Simulation summary

According to LC-ωPBE, a Si dangling bond (backed by one Ge, one O and one Si) near the interface of HfO2/SiO2 on Si0.5Ge0.5(001) strained to Si (0.4 Å into the Si0.5Ge0.5 from interface 4, the lower (001) face of Si0.5Ge0.5 against SiO2, total charge 0, reaction: among the atoms of Si• + HF, a step that breaks Hf-F and forms Si-F) (remark: one path at one site in one model; a more direct path may be much lower; the reactants have a lower arrangement; not checked against measurements) has a forward activation energy of 1.80 eV.

According to RPBE, a non-defective In-O bond near the Al2O3-on-In0.5Ga0.5As(001) interface (cation-terminated) (0.5 Å into the amorphous Al2O3 from interface 1, the upper cation-terminated (001) face of In0.5Ga0.5As against Al2O3, total charge 0, reaction: among the atoms of In-O + HF, a step that breaks In-O and F-H and forms O-H) (remark: one path at one site in one model; a more direct path may be much lower; not checked against measurements) has a forward activation energy of 0.04 eV and an E_a,rev of 1.14 eV.